Simulation summary

Q: What does DD-r2SCAN give for a S_{N} center in beta-trisilicon tetranitride (on N bonded to 3 Si at 1.73 Å on average, magnetization 1 μB per cell at charge 0 and 0 μB per cell at charge -1) (remark: one charge is never the lowest (negative U))?
A: The mass-weighted displacement ΔQ between the charge states (0/-1) is 2.19 amu^½ Å and the largest displacement of an atom between the charge states (0/-1) is 0.38 Å.

Task: estimate the r2SCAN+rVV10 result for boron-doped wurtzite Ga0.75Sc0.25N (12.5% of cation sites) (stress-free, single Ga30Sc12B6N48 special quasirandom structure, collective polarization reversal through the hexagonal-BN-like intermediate).
Answer: spontaneous polarization (half the charge switched along c) 122.3 μC/cm², mean travel of the anions relative to the cations 1.144 Å and effective charge of an anion over its travel -3.03 e

Task: estimate the PBEsol on r2SCAN+rVV10 geometries result for a free-standing HfO2 slab (parent phase: monoclinic P21/c, orientation: (001), cation layers: 6) (H2O coverage of 4 per 26 Å² on each side) (remark: not checked against measurements).
Answer: energy relative to the bulk monoclinic (P21/c) phase and free H2O at 0 K -296.8 meV per cation

Task: estimate the HSE06 result for a self-trapped hole center in the peroxide configuration (q = +2) in amorphous In-Ga-Zn oxide (4:1:1 cation ratio) (within a few Å of an O site at EV, initial d(O–In) = 2.05, 2.11, 2.15 Å) (remark: a learned potential made the glass; not checked against measurements, and a related check on crystals missed; one site in one model).
Answer: transition level below conduction band (+2/0) 1.32 eV and transition level above valence band (+2/0) 0.97 eV

Task: estimate the RPBE//rev-vdW-DF2 result for the reaction PtSi(s) + Pt(CH2CHCH2)2(g) → Pt2Si(s) + 7/2 C(s) + 5/2 CH4(g) (remark: this method missed its lab check, putting depositions too far uphill).
Answer: electronic reaction energy -4.13 eV, reaction free energy with each gas at 1 bar (200 °C) -4.93 eV, reaction free energy with each gas at 1 bar (300 °C) -5.08 eV and reaction free energy with each gas at 1 bar (400 °C) -5.23 eV

Task: estimate the ωB97M-V//ωB97X-D3(BJ) result for the gas-phase dissociation Pt(CO)3(NH3)⁻ (in loosely held pieces) → Pt(CO)2(NH3)⁻ (as loosely held pieces) + CO (remark: not checked against measurements).
Answer: dissociation energy at 0 K 1.21 eV

Task: estimate the scalar-relativistic ωB97M-V result for a free pair of neutral niobium and ruthenium atoms (lowest-lying state found, measured from the free-atom dissociation limit) (remark: not checked against measurements).
Answer: interaction energy (0.7 Å apart) 877.2 eV, interaction energy (0.8 Å apart) 519.4 eV, interaction energy (0.9 Å apart) 302.7 eV, interaction energy (1 Å apart) 176.9 eV, interaction energy (1.1 Å apart) 103.5 eV and interaction energy (1.2 Å apart) 59.69 eV

Task: estimate the HSE06 result for a La_{Hf} center in hafnium zirconate [#7] (polar orthorhombic phase, Hf and Zr in alternate (001) planes, charge 0, spin 1/2, about C1 symmetry, nucleus: Zr with 7 O at 2.03 to 2.27 Å, 2.27 Å from the atom with the most spin) (remark: a lower, rearranged state exists; the defect's images may have set the spin's place).
Answer: quadrupole coupling eQVzz/h of ⁹¹Zr -33.6 MHz, field-gradient asymmetry η 0.35, net spin on the atom (in its Voronoi cell) -0.004 electrons, net s spin on the atom (in its PAW sphere) -0.001 electrons and net d spin on the atom (in its PAW sphere) -0.004 electrons

Task: estimate the HSE06 result for B on Si's site next to N on Si's site in diamond cubic Si [Fd-3m] (charge -1, spin 1/2, about C3v symmetry, nucleus: Si with 4 Si at 2.36 Å, 5.59 Å from the atom with the most spin, mean of 3 alike) (remark: sensitive to the k-mesh; the isotropic part lacks core polarization).
Answer: principal ²⁹Si hyperfine value (smallest in size) -27.4 MHz, principal ²⁹Si hyperfine value (middle in size) -27.7 MHz and principal ²⁹Si hyperfine value (largest in size) -32.2 MHz

Task: estimate the r2SCAN result for a Ga atom (bonded to 4 O at 1.78 to 1.91 Å) in amorphous InGaZnO4 of low density (4.75 g/cm³) (defect-free, quenched sample 7) (remark: such values missed their lab check; a learned potential made the glass; the sign means little, as η is near 1).
Answer: quadrupole coupling C_Q of ⁷¹Ga 20.2 MHz and field-gradient asymmetry η 0.99

Q: What does HSE06 give for a Se_{O} center in low quartz (silicon(IV) oxide) (total magnetization (μB): 1 for q = -1, 0 for q = -2, metastable minimum for q = -2) (remark: one charge is never the lowest (negative U); it has rearranged away from the named sites)?
A: The transition level above valence band (-1/-2) is 7.43 eV and the transition level below conduction band (-1/-2) is 0.39 eV.

Q: What does ωB97M-V//ωB97X-D3(BJ) give for the gas-phase dissociative ionization e⁻ + GaF(NH2) → Ga(NH2)⁺ + F + 2 e⁻ (remark: not checked against measurements)?
A: The thermochemical threshold energy at 0 K is 11.93 eV.